Calculated properties

the yttrium iron germanide YFeGe₂ (space group #166) was studied in MACE-MPA-0 (machine-learned potential) (remark: not the ground state), where its GH equals 45.10 GPa, its E_VRH equals 117.3 GPa, its C11 equals 184.3 GPa, its C12 equals 67.95 GPa, its C13 equals 61.18 GPa and its C33 equals 140.6 GPa.
Within PET-OMAD-S+D3(BJ) (machine-learned potential), Mg5 Se1 Sr1 Te5 (space group #8) is found to have a GH of 31.46 GPa, an E_VRH of 78.66 GPa, a highest Γ-point phonon frequency of the simulation cell of 277.8 cm^-1, a SrMg₅Te₆–SrMg₅Se₆ mixing energy (C2/m endmembers as reference) of 8.116 meV atom⁻¹, a ν (Hill average) of 0.250 and an isotropic aggregate VP of 4.303 km s⁻¹.
Within MEAM (force field), the Mg-Y compound Mg₂Y (space group #141) is found to have a GH of 17.59 GPa, an E_VRH of 46.15 GPa, a C11 of 53.17 GPa, a C12 of 36.08 GPa, a C13 of 33.26 GPa and a C33 of 56.68 GPa.
Within SevenNet-0 (machine-learned potential), the Ir-Zn-Ga compound Ir₂ZnGa (space group #65) is found to have a GH of 37.34 GPa, an E_VRH of 106.1 GPa, a C11 of 250.1 GPa, a C12 of 225.4 GPa, a C13 of 200.1 GPa and a C33 of 263.2 GPa.
As1 Bi1 K6 (space group #187) was studied in PET-OMat-S (machine-learned potential), where its GH equals 5.26 GPa, its E_VRH equals 13.58 GPa, its C11 equals 19.07 GPa, its C12 equals 10.53 GPa, its C13 equals 3.43 GPa and its C33 equals 24.70 GPa.
Within PET-OMAD-S (machine-learned potential), the Ca-Ru-Zn compound Ca₂RuZn₆ (space group #164) is found to have a GH of 23.70 GPa, an E_VRH of 63.94 GPa, a C11 of 104.8 GPa, a C12 of 40.07 GPa, a C13 of 62.73 GPa and a C33 of 97.51 GPa.
Hf6HgPb2 (space group P-62m) was studied in PET-OMAD-S (machine-learned potential) (remark: doubtful: it relaxed to a cell whose proportions differ from the given one's by over 8%), where its GH equals 31.22 GPa, its E_VRH equals 85.62 GPa, its C11 equals 166.8 GPa, its C12 equals 87.22 GPa, its C13 equals 107.3 GPa and its C33 equals 105.7 GPa.
Li2 S4 Sb1 Sc1 (space group #10) was studied in r2SCAN, where its GH equals 34.34 GPa, its E_VRH equals 84.96 GPa, its ν (Hill average) equals 0.237, its isotropic aggregate VP equals 5.473 km s⁻¹, its polycrystalline shear wave velocity equals 3.213 km s⁻¹ and its Debye temperature from elastic wave velocities equals 395.5 K.